Simulation summary

Compound  Space group  Theory  Bulk elastic modulus [GPa]
CaZn2WO6  #146  GGA-PBEsol  137
LaPd2Al  #166  PET-OMat-S (machine-learned potential)  81
PdCu2Sn2  P-6m2  HSE  101
In4GeS3  I4/mmm  HSE12  69